Calculated properties

At the DFT (r2SCAN) level, ZnInF6 (R-3) shows a zinc site moment of 0.29 μB. According to DFT (r2SCAN), Al$_5$GaSr$_3$Ba$_2$ (P$\bar{6}$m2, hexagonal) has a gallium site moment of 0.08 μB. At the DFT (r2SCAN) level, Eu$_4$CmO(BO$_3$)$_3$ (Cm, monoclinic) shows a magnetic moment per Cm site of -6.33 μB. At the DFT (r2SCAN) level, Ni$_2$Mg (Fd$\bar{3}$m, cubic) shows a nickel site moment of 0.33 μB.